Calculated properties

Hf interstitial near the m-HfO2(001)/a-SiO2 interface (1.1 Å into the amorphous SiO2 from interface 2, bonded to 5 O at charge +4, bonded to 6 O at charge -2) was studied in DFT (r2SCAN) (remark: one site in one model; a metastable level in HSE06; includes a wider rearrangement of the stack; the defect moves or rebonds away from this site; the same calculation in HSE06 missed its lab check), where its transition level above valence band of monoclinic HfO2 (+3/+2) equals 1.77 eV, its transition level above valence band of monoclinic HfO2 (+2/+1) equals 3.72 eV and its transition level above valence band of monoclinic HfO2 (+1/0) equals 2.95 eV.